| compound | symmetry | case | measured | functional | remark | result |
|---|---|---|---|---|---|---|
| 4H-ZnS | - | ε_biax = -4.5% in the (0001) plane | unstrained ZnS (4H, P63mc): band gap = 3.85 eV | DFT (PBE) | - | computed Eg^dir 1.996 eV |
| BaSnZr2O6 | Pmm2 | - | - | DFT-LDA | doubtful | hole eff. mass (directional harmonic avg.) 2.969 m0 |
| ordered ZnS0.5Se0.5 | Pmn21 | - | - | DFT (PBEsol) | - | computed electronic band gap 1.52 eV |
| VMn3O8 | C2/m | - | - | DFT (PBE) | doubtful | enthalpy of formation -1.89 eV/atom |
| γ-GaSe | R3m | ε_biax = +2% in the (0001) plane | - | DFT-LDA | - | strain energy Es 6.619 meV per atom; mean in-plane stress σ∥ (positive = tensile) 2.208 GPa |
| CoNiAl2 | Cmmm | - | - | DFT (PBEsol) | - | atomic volume 11.5 Å³ per atom |
| half-Heusler LiMgBi | - | - | - | DFT (PBEsol) | - | atomic volume 25.7 Å³ per atom |
| BaSiO3 | Amm2 | ε_biax = +1% in the (001) plane | - | PBE0@PBE | - | computed Eg^dir 5.871 eV |
| ScHO2 | Cmc21 | pressure: 6 GPa | - | r²SCAN+rVV10 | - | me* 1.61 m0 |
| FePt2Cu | Pmmm | - | - | DFT (PBE) | - | density of states within about 0.4 eV of the Fermi energy 0.677 states/eV per atom; largest local spin magnetic moment μ_spin 3.169 Bohr magnetons |
| MgB2Br8 | P-3m1 | - | - | PBE+D3(BJ) | doubtful | hole eff. mass (directional harmonic avg.) 2.431 m0 |
| Au5Pd3Sn8 | P-3m1 | ε_biax = -1.5% in the (0001) plane | - | PET-MAD-S 1.6 (machine-learned potential) | - | strain energy Es 4.223 meV per atom; mean in-plane stress σ∥ (positive = tensile) -1.940 GPa |